Calculated properties

V-on-Nb substitutional defect at the 180° ferroelectric domain wall parallel to (11-20) in R3c LiNbO$_3$, Y-wall geometry, charge state 0, defect at (0, 0, 0) in the paraelectric parent's rhombohedral setting, one defect per 82 Å² of wall area / r2SCAN+rVV10 / shortest V bond length at the most stable site at the domain wall 1.71 Å / net Bader charge of V at its preferred position at the wall 2.35 e / shortest V bond length in the preferred domain 1.72 Å / net atomic charge of V from Bader analysis, preferred domain 2.35 e